Calculated properties

## gaseous MoH2F3, name: trifluorodihydridomolybdenum
binary-encounter-Bethe (BEB) theory on G0W0 levels//ωB97X-D3(BJ) results
remark: not checked against measurements
total electron-impact ionization cross section at 10 eV: 0.0117 Å²
total electron-impact ionization cross section at 12 eV: 0.158 Å²
total electron-impact ionization cross section at 15 eV: 0.515 Å²
total electron-impact ionization cross section at 20 eV: 2.15 Å²
total electron-impact ionization cross section at 30 eV: 4.93 Å²
total electron-impact ionization cross section at 50 eV: 7.59 Å²

## ligand substitution [Ce(H₂O)₈]³⁺ + C₂H₄NO₂⁻ → [Ce(C₂H₄NO₂)(H₂O)₆]²⁺ + 2 H₂O in water, ligand, in any protonation state: acetohydroxamate
PBE0-D3(BJ)/SMD//B3LYP-D4 with 12 explicit outer waters results
remark: the same calculation in ωB97M-V/SMD missed its lab check; the method's mean absolute error on like measurements is 3.3 log units
log10 of the binding constant at 25 °C: 7.8

## monoclinic ZrO₂, As incorporated on the O sublattice (As_O), O site, CN = 4 (Zr), d_avg = 2.21 Å, M = 0 μB (q = +3), 1 μB (q = +2), metastable at q = +2
HISS results
remark: it has rearranged away from the named sites; one charge is never the lowest (negative U); the host also self-traps holes; such values missed their lab check
emission width at 0 K (hole capture at charge +2): 0.55 eV

## non-crystalline In-Zn oxide of metal composition In:Zn = 5:1, In atom (bonded to 6 O at 2.15 to 2.33 Å), undefected host, quenched structure no. 6
DFT-r2SCAN results
remark: such values missed their lab check, which had only other elements; a learned potential made the glass
quadrupole coupling C_Q of ¹¹⁵In: 91 MHz
field-gradient asymmetry η: 0.71

## Ga₂O₃ in the amorphous state, O atom (neighbours Ga at 1.84 Å (which has 4 O), Ga at 1.85 Å (4 O), Ga at 2.13 Å (5 O)), undefected host, quenched structure no. 7
r2SCAN ΔSCF results
remark: not checked against measurements; a learned potential made the glass
core-level O 1s binding-energy shift (relative to its element's mean in the defect-free film): -0.07 eV

## hexagonal La₂O₃ (space group #164), Zr incorporated on the La sublattice (Zr_La), charge 0, spin 1/2, about Cs symmetry, nucleus: La with 7 O at 2.37 to 2.95 Å, 3.57 Å from the atom with the most spin, mean of 2 alike
DFT-HSE06 results
remark: hardly checked against measurements for such a metal; this charge is never the stable one; the isotropic part lacks core polarization
principal ¹³⁹La hyperfine value (smallest in size): -0.21 MHz
principal ¹³⁹La hyperfine value (middle in size): -13.0 MHz
principal ¹³⁹La hyperfine value (largest in size): -15.2 MHz

## otherwise clean AlN(10-10), reaction Mg(C5H5)2(g) + NH2* → NH(MgC5H5)* + C5H6(g) (exchange with a surface group; the two bonds swap partners) at a surface Al atom, a neighbouring N bears H, 1.23 nm² cell
r2SCAN+rVV10 results
remark: crowded by its periodic images
Bader charge of the reacting N atom at the transition state: -1.84 e
Bader charge of the reacting H atom at the transition state: 0.19 e
Bader charge of the reacting Mg atom at the transition state: 1.70 e

## Ni(PF₃)₄ adsorbed on (110)-oriented, Al/Ni-terminated NiAl after prior adsorption of 1.8 CH₃CH(CH₂)CH₃ per nm², slab area 1.64 × 10⁻¹⁴ cm² per cell
RPBE//rev-vdW-DF2 results
remark: the same calculation in rev-vdW-DF2 missed its lab check on clean surfaces
adsorption energy (negative if bound): 0.20 eV
change in adsorption energy from the clean surface (positive if weaker): 0.02 eV

## the gas-phase oxidative addition Rh(C2H4)Cp + Cl2 → Rh(C2H4)CpCl2
ωB97X-D3(BJ) results
reaction entropy at 298 K and 1 bar: -151.5 J/(mol K)
zero-point contribution to the reaction enthalpy: 10.4 kJ/mol

## β-Si₃N₄(0001) with NH₂ and NH coverages of 6.0 and 6.0 nm⁻², band of the antisymmetric N-H stretch of weakly hydrogen-bonded NH2 bonded to Si (2 modes per cell) at the reacting site after the step N-H* + SiPh(OMe)3 → N-SiPh(OMe)2* + MeOH, computational cell 1.5 nm² in area
r2SCAN+rVV10 results
remark: such values missed their lab check in r2SCAN+rVV10; the product may have lower forms; rough for a hydrogen-bonded group
anharmonic wavenumber (Morse estimate): 3428 cm-1

## ligand redistribution InH₂Cl(g) + SiH₄(g) → InH₃(g) + SiH₃Cl(g)
ωB97M-V//ωB97X-D3(BJ) results
remark: not checked against measurements
activation enthalpy at 298 K (from separated reactants, singlet path): 77.4 kJ/mol

## InSb (F-43m) with Mg on 6.25% of the In sites (9.0×10²⁰ cm⁻³), periodic array of neutral dopants, at the undoped r2SCAN+rVV10 lattice, no spin-orbit coupling
TASK on r2SCAN geometries results
remark: not checked against measurements
Fermi level below the valence band edge: 0.303 eV
Fermi level below the conduction band edge: 0.894 eV